With PBEsol, we obtain for MoLaN3 (space group No. 40) a volume of 15.9 Å³ per atom. Calculations on Zn2WTi5 (space group No. 139) with r2SCAN (remark: doubtful: the cell is unstable against strain in DFT) yield an elastic constant C11 of 222.2 GPa, an elastic constant C12 of 78.22 GPa, an elastic constant C13 of 116.8 GPa, an elastic constant C33 of 144.4 GPa and an elastic constant C44 of 72.51 GPa. With MACE-MPA-0 (machine-learned potential), we obtain for BiInAu2Ni (space group No. 156) a shear modulus (Hill average) of 5.11 GPa, a Young's modulus (Hill average) of 14.90 GPa, an elastic constant C11 of 74.89 GPa, an elastic constant C12 of 66.35 GPa, an elastic constant C13 of 44.46 GPa and an elastic constant C33 of 72.99 GPa. With rev-vdW-DF2, we obtain for WReSe4 (space group No. 164) a density of states within about 0.4 eV of the Fermi level of 0.543 states/eV per atom.